* CoPd4Ni4 (I4/mmm): HSE06 magnetic moment 0.81 μB/atom
* Cr2NbSe6 (C2/m, No. 12), freestanding sheet, 2-layer: HSE06 magnetic moment 0.61 μB/atom
* BrClITi (P2_1/m, No. 11): LDA (remark: doubtful: the cell's symmetry or starting geometry may have kept it from a lower structure) magnetic moment 0.03 μB/atom
* (10-10)-oriented Co4IrPt surface (P-3m1, No. 164), 11.3 Å thick layer: HSE06 magnetic moment 1.54 μB/atom
* (110)-oriented Al5Co4Mn surface (P4/mmm, No. 123), 6.0 Å thick layer: HISS magnetic moment 0.92 μB/atom
* Cl6Cs2MnTl (Fm-3m, No. 225): PBEsol magnetic moment 0.40 μB/atom
* (110)-oriented IrMnTaTi surface (F-43m, No. 216), 6.5 Å thick layer: PBEsol (remark: doubtful) magnetic moment 0.19 μB/atom
* MnRhCoSi (F-43m), (110) surface, 4.1 Å film: HSE06 magnetic moment 1.51 μB/atom
* (010)-oriented MnPdTe4 surface (C2/m, No. 12), 6.0 Å thick layer: HSE06 magnetic moment 0.68 μB/atom
* P2S6V (R3, No. 146): TASK magnetic moment 0.11 μB/atom
* Co4GaInY4 (C2, No. 5): r2SCAN magnetic moment 0.19 μB/atom
* NdSeF (P4/nmm): HISS magnetic moment 1.00 μB/atom